Simulation summary

* CuSc2LiRb4P4 [Pmm2]: r²SCAN+rVV10 ΔHf -0.6 eV/atom